Task: estimate the r2SCAN+D3(BJ)-ATM result for W-site Bi (BiW) in ordered W₀.₂₅Mo₀.₇₅Se₁.₇₅Te₀.₂₅ in P3m1, No. 156 (1-in-4 replacement) (remark: doubtful: the moment doesn't fit the electron count, so bands are partly filled on this k-mesh).
Answer: total spin magnetic moment of the cell 0.778 μ_B and maximum site-projected spin moment 0.166 μ_B

Task: estimate the DFT (PBEsol) result for B substituting for Zn in tetragonal BeZnS$_{2}$ in I-42d (substitution level 1/8) (remark: doubtful).
Answer: total spin magnetic moment of the cell 0.331 μ_B and maximum site-projected spin moment 0.065 μ_B

Q: What does DFT (r2SCAN) give for a neutral Mg-on-Au antisite defect (MgAu) in MgAu₂O₄ in C2/c, No. 15 (cell size N_atoms = 28)?
A: The total spin magnetic moment of the cell is 0.950 μ_B and the maximum site-projected spin moment is 0.090 μ_B.

Task: estimate the optB88-vdW result for a neutral O vacancy (3-fold site) in BiFeAl2O6 in R3 (40-atom cell) (remark: not the ground state; doubtful: a label or description may not fit the structure that was computed).
Answer: total spin magnetic moment of the cell 18 μ_B and maximum site-projected spin moment 3.909 μ_B